With r²SCAN, we obtain for CoGeMg (P4/nmm, tetragonal) (remark: the magnetic order is undecided) a largest local moment of 0.36 μ_B, a magnetization of 0.00 T, an absolute value of the spin polarization at EF of 0.0 % and an energetic preference for ferromagnetism over the lowest-lying alternative ordering of -0.6 meV per magnetic atom.